gaseous BCl2(NEtMe)⁺, doublet, cation of: dichloro(ethylmethylamino)borane | ωB97X-D3(BJ) | zero-point vibrational energy 3.207 eV
amorphous InGaZnO<sub>4</sub> cooled from the melt at 3 K/ps, Zn atom (bonded to 5 O; 2.26 Å from the defect) at an O vacancy holding one H (charge -1; as H on metal; the missing O was bonded to 1 In, 1 Ga and 2 Zn; nearest metals Ga at 1.2 Å, Ga at 1.7 Å, Ga at 2.8 Å, Zn at 3.0 Å and In at 3.3 Å) | HSE06 on r²SCAN geometries (remark: such values missed their lab check; a learned potential made the glass; it may ionize in a larger cell; metals trap two of the electrons, and in HSE06 such forms are almost never as stable as charge +1; the sign means little, as η is near 1) | ⁶⁷Zn quadrupole coupling constant (C_Q) -18.9 MHz
an adlayer of hfac on Ru(0001), 1.59 nm² cell, hfac: hexafluoroacetylacetonate | RPBE//rev-vdW-DF2 (remark: not checked against measurements) | adlayer formation energy per adsorbate at 0.6 nm⁻², from H<sub>2</sub>O(g), CH<sub>4</sub>(g), HF(g) and H<sub>2</sub>(g) 11.32 eV | adlayer formation energy per adsorbate at 1.3 nm⁻², from H<sub>2</sub>O(g), CH<sub>4</sub>(g), HF(g) and H<sub>2</sub>(g) 11.38 eV | adlayer formation energy per adsorbate at 1.9 nm⁻², from H<sub>2</sub>O(g), CH<sub>4</sub>(g), HF(g) and H<sub>2</sub>(g) 11.53 eV | adlayer formation energy per adsorbate at 2.5 nm⁻², from H<sub>2</sub>O(g), CH<sub>4</sub>(g), HF(g) and H<sub>2</sub>(g) 12.01 eV | adlayer formation energy per adsorbate at 3.1 nm⁻², from H<sub>2</sub>O(g), CH<sub>4</sub>(g), HF(g) and H<sub>2</sub>(g) 12.50 eV
cubic AsB, substitutional Cr on the B site, charge q = 0, 2S = 3 | DFT (PBEsol) (remark: from a small supercell, whose images affect the defect strongly; rough, as an atom is too loosely held to be harmonic) | stretching force constant between chromium and each of its 4 nearest arsenic atoms 12.5 eV/Å²
aqueous cleavage of the B-N bond of B(OH)2-NHB(NH2)2 (a cluster model of boron nitride) by water (helped by H3PO4), 3 additional explicit H₂O, etchant at 1 mol L⁻¹, associative reaction path | ωB97M-V/SMD//B3LYP-D4 (remark: this method missed its lab check) | electronic energy change on forming the reactant complex from the isolated reactants -77.9 kJ/mol | electronic energy of the B–O bond-forming first transition state with respect to the separated reactants -34.1 kJ/mol | first-intermediate (adduct) electronic energy relative to the free reactants -53.1 kJ/mol | electronic energy of the hydrogen-transfer transition state (TS2) referenced to the infinitely separated reactants -46.0 kJ/mol | relative electronic energy of the second intermediate (adduct, separated reactants set to zero) -65.4 kJ/mol | TS3 electronic energy (B-N bond breaks, vs. free reactants) -55.5 kJ/mol
non-crystalline HfO<sub>2</sub> with 6.7 surface OH groups per square nanometer, reaction O-H* + Hf(NMe2)4 → O-Hf(NMe2)3* + HNMe2 (Hf(NMe2)4 = tetrakis(dimethylamido)hafnium) at a full inhibitor layer of 1,2,4-triazole (bound by triazole + OH* → C2H2N3* + H2O; 4.2 per nm²), less one molecule per cell,, 1.19 nm² surface unit cell | optB88-vdW//r²SCAN+rVV10 (remark: not checked against measurements; one patch of a glass that a learned potential made; the top may be a constrained point on the way into the layer) | transition-state energy relative to the separated reactants -0.84 eV | ΔE<sub>TS</sub> = E<sub>TS</sub>(with inhibitor) − E<sub>TS</sub>(without inhibitor), best site on each surface 1.18 eV
antiparallel-stacked bilayer ZrSe<sub>2</sub> (AbC CbA), 1 GPa out-of-plane compression, bottom-to-top site notation, anions capitalized | HSE06-D3(BJ) on r²SCAN+rVV10 geometries (remark: not checked against measurements; sensitive to the layer spacing, which this method didn't relax) | stacking energy (enthalpy) referenced to AbC AcB 152.58 meV per unit cell
hydroxylated MgO(111) with 13.1 bridging OH groups nm⁻², reaction O-H* + HfCl4 → O-HfCl3* + HCl (first ligand exchange), surface cell area 0.91 nm² | r²SCAN+rVV10 | r(Hf-O), bond formed, in the product geometry 2.25 angstrom
peroxide defect (q = +2) formed by hole self-trapping in amorphous In-Ga oxide with In:Ga = 2:1, localized within a few Å of a VBM O site, initial d(O–In) = 2.14, 2.19, 2.20, 2.27 Å | HSE06 (relaxed in HSE06) (remark: a learned potential made the glass; not checked against measurements, and a related check on crystals missed; one site in one model) | defect correlation energy U_eff -0.77 eV
amorphous Si<sub>3</sub>N<sub>4</sub> with 4.3 NH<sub>2</sub> and 4.3 NH per 100 Å² of surface, HfCl4 adsorbed on a full inhibitor layer of 1,2,4-triazole (bound by triazole + NH2* → C2H2N3* + NH3; 3.4 per nm²), less one molecule per cell,, 10 Pa gas pressure, 1.16 nm² cell | transition-state theory on rev-vdW-DF2//r²SCAN+rVV10 (remark: not checked against measurements; one patch of a glass that a learned potential made; the slab has a lower form; with estimated vibrations) | log10 of the equilibrium fractional coverage of the molecular (non-dissociated) precursor state at 250 °C, ignoring its reactions 0.0
NiCp2 adsorbed on bare Mo(110), coverage 0.89 per nm², reacted: split into NiC10H9 (on Mo) and H (on Mo), 6 Ni-C and 1 C-H bonds opened | rev-vdW-DF2 (remark: the same calculation in r2SCAN+rVV10 missed its lab check; other products may be lower) | energy of reactive adsorption from the gas phase, negative for exothermic adsorption -5.34 eV
gaseous trichlorooxovanadium (VOCl3), V atom (bonded to O and 3 Cl), isolated gas-phase molecule | PBEsol ΔSCF on r²SCAN+rVV10 geometries (remark: its lab check passed, but lacked some of these elements; its calibration, in a metal, may not carry over; less sure for a transition metal in a compound) | V 2p3/2 binding energy (referenced to the vacuum level, calibrated to one measured line) 523.92 eV
the reaction NO* → N* + O* on Cu(111) | rev-vdW-DF2 (remark: not checked against measurements) | energy change of the surface reaction, each species adsorbed on its own -0.16 eV
Al<sub>2</sub>Cu (space group I4/mcm), suspended (101)-oriented film, 1.12 nm in thickness,, 18 atomic planes, Al termination top and bottom, bulk-truncated d<sub>12</sub>(Al–Cu) = 0.34 Å, 300 K, I ∥ [1-1-1] | DFT (r2SCAN) (remark: not checked against measurements; partly reconstructed from the ideal cut) | ballistic conductance per unit width at E − E<sub>F</sub> = -0.2 eV 8.49 G₀/nm | ballistic conductance per unit width at E − E<sub>F</sub> = -0.1 eV 7.94 G₀/nm | ballistic conductance per unit width at E − E<sub>F</sub> = +0.1 eV 8.46 G₀/nm | ballistic conductance per unit width at E − E<sub>F</sub> = +0.2 eV 9.07 G₀/nm
carbon adatom on Si-terminated PtSi(011) (axes chosen so that b < a < c) | RPBE//rev-vdW-DF2 (remark: the same calculation in rev-vdW-DF2 missed its lab check) | formation energy referenced to gas-phase CH<sub>4</sub> and H<sub>2</sub> 3.60 eV
a single Pt adatom on bare θ-TaN(0001), ending in Ta, unreacted with the surface | DFT (PBEsol) (remark: the same calculation in r2SCAN+rVV10 missed its lab check; the program warned about an electronic state) | single-atom adsorption strength relative to the gas-phase atom (higher = more strongly bound) 7.73 eV
amorphous indium-gallium oxide (1:1 In:Ga), 108 O atoms, defect-free, melt-quenched sample 4 | DFT (r2SCAN) (remark: not checked against measurements; a learned potential made the glass) | SD over atoms of the O 1s chemical shift (initial state) 0.36 eV | initial-state min(E<sub>B</sub>) − ⟨E<sub>B</sub>⟩ for O 1s -1.10 eV | maximum initial-state O 1s binding-energy shift relative to the mean over these atoms 0.99 eV
clean 2×1-reconstructed Si(001) surface, band of the Si-H stretch of SiH3 bonded to C (the higher in wavenumber of 2 such; one mode per cell) at the reacting site after the step SiH4(g) → SiH3* + H* (at the two atoms of one dimer (bare Si and bare C)), 2.4 nm² supercell | r²SCAN+rVV10 (remark: not checked against measurements; this method's intensities are noisy on Si and Ge, and weak ones by twofold or more; the structure has an imaginary mode, so may not be a minimum; the product may have lower forms) | infrared band strength per cell for out-of-plane polarisation 31 km/mol
the first transition state in the aqueous cleavage of the Si-H bond of SiH(SiH3)2-H (a cluster model of silicon) by HF2⁻, 1 further explicit water, etchant at 1 mol/L, associative path; at this point: Si-F forms | ωB97M-V/SMD//B3LYP-D4 | Wiberg bond order between the central Si and the leaving H 0.83 | IAO charge on the central Si atom 0.32 e | leaving H atom charge (IAO) -0.24 e | bond order (Wiberg) of the nascent Si–F bond 0.16
bond scission of adsorbed BCl<sub>2</sub> that gives BCl* and Cl* on iridium (111) | rev-vdW-DF2 (remark: this method missed its lab check) | activation barrier relative to the adsorbed reactant 0.11 eV
SF<sub>4</sub>/CoSi<sub>2</sub>(111) adsorption system, bare substrate with Si-Co-Si trilayer termination, coverage 0.91 per nm², reacted: split into SF (on Co and Si) and 3 × F (on Si), 3 S-F bonds opened | vdW-DF2 (remark: not checked against measurements; other products may be lower) | energy of reactive adsorption from the gas phase, negative for exothermic adsorption -6.76 eV
gaseous methyltrioxorhenium (ReO3Me), C atom (bonded to 3 H and Re), isolated molecule | r²SCAN+rVV10 | C–H bond length 1.09 angstrom | C–Re bond length 2.07 angstrom
gas-phase reaction Al(OMe)3 → Al(OMe)2 + OMe | CCSD(T)//PBE0-D3(BJ) (remark: not checked against measurements) | bond dissociation enthalpy at 298 K 481.7 kJ/mol
bare TiN(100), inhibitor layer of hexanethiol (bound by HexSH → C6H13S* + ½ H2), 1.78 nm² cell | r²SCAN+rVV10 (remark: this method missed its lab check on layers' densities and losses) | reaction energy per added molecule from 3.9 to 4.5 per nm² -1.17 eV | reaction energy per added molecule from 4.5 to 5 per nm² -1.83 eV | reaction energy per added molecule from 5 to 5.6 per nm² -1.72 eV
bixbyite In<sub>2</sub>O<sub>3</sub> (space group Ia-3), vacancy–H complex (V<sub>O</sub>–H<sub>i</sub>), spin magnetic moments of 1 and 0 μB in charge states +2 and +1, respectively, metastable in charge state +2 | HISS (remark: one charge is never the lowest (negative U); the pair isn't bound at some charges; one vibration describes it poorly; from an extrapolated curve; such values missed their lab check) | Huang–Rhys factor S for relaxation in charge state +1 from the geometry of charge state +2 29
amorphous SiO2 with 4.1 OH per nm², MoCl5 adsorbed on a full inhibitor layer of butylphosphonic acid (bound by BuPO3H2 + OH* → PC4H10O3* + H2O; 3.4 per nm²), less one molecule per cell,, 1.45 nm² cell | transition-state theory on rev-vdW-DF2//r²SCAN+rVV10 (remark: not checked against measurements; one patch of a glass that a learned potential made; the slab has a lower form; with estimated vibrations) | k<sub>B</sub> T² d ln k<sub>des</sub>/dT for molecular desorption at 400 °C 1.47 eV | decadic logarithm of the molecular desorption rate constant in s⁻¹ at 250 °C 3.4 | decadic logarithm of the molecular desorption rate constant in s⁻¹ at 400 °C 6.6 | decadic logarithm of the molecular desorption rate constant in s⁻¹ at 550 °C 8.6
Y3Ni7B2 (space group P63/mmc), r2SCAN structure | LAK | ⟨v<sub>F</sub>⟩ 2.90 ×10⁵ m/s
first transition state in the aqueous cleavage of the Si-O bond of Si(CH2NH2)(OH)2-OSiH3 (a cluster model of a low-k film or a silane's monolayer) by F⁻, 3 further explicit waters, etchant at 1 mol/L, associative path; at this point: Si-F forms | ωB97M-V/SMD//B3LYP-D4 | Wiberg bond order between the central Si and the leaving O 0.62 | IAO charge on the central Si atom 1.80 e | leaving O atom charge (IAO) -1.03 e | bond order (Wiberg) of the nascent Si–F bond 0.22
Si dangling bond (Ge, O, Si back bonds) near the interface in HfO<sub>2</sub>/SiO<sub>2</sub>/Si<sub>0.75</sub>Ge<sub>0.25</sub>(001) strained to match Si, 0.6 Å into the Si0.75Ge0.25 from interface 1, the upper (001) face of Si0.75Ge0.25 against SiO2, total charge 0, reaction: Si• + H2 → Si-H + H | r²SCAN+rVV10 (remark: one path at one site in one model; the released atom ends up bonded, not free; the same calculation in HSE06 missed its lab check) | activation energy of the forward reaction 0.80 eV
near-interfacial V_O defect with one N atom added, a-HfO<sub>2</sub> on a-In<sub>3</sub>GaZn<sub>2</sub>O<sub>8</sub>, z = 2.9 Å into amorphous In<sub>3</sub>GaZn<sub>2</sub>O<sub>8</sub>, with z = 0 at interface 1 | HISS (remark: one site in one model; includes a wider rearrangement of the stack; a lower structure may be missing; not checked against measurements) | energy gain on capture of a free N atom (positive if bound) without change of the charge state +2 1.49 eV | energy gain on capture of a free N atom (positive if bound), Fermi level at the centre of the a-In<sub>3</sub>GaZn<sub>2</sub>O<sub>8</sub> gap 1.62 eV
4H-CSi, interstitial Fe | hybrid DFT (HSE06) (remark: a lower state may be missing; this method missed its lab check) | maximum stable charge state 2 e
wurtzite GaN with Zn on 8.33% of the cation sites and Ta on 4.17% of the cation sites, stress-free, one quasi-random Ga42Zn4Ta2N48 cell | hybrid DFT (HSE06) (remark: the same calculation in r2SCAN+rVV10 missed its lab check) | ion-clamped dielectric constant perpendicular to c 5.24 | optical dielectric constant along the c-axis 5.39